Ca4Ag4Bi3Sb [Pm] / r2SCAN / mean separation ⟨d⟩ between antimony and its 9 closest neighbors: 3.096 angstrom / mean separation ⟨d⟩ between bismuth and its 9 closest neighbors: 3.144 angstrom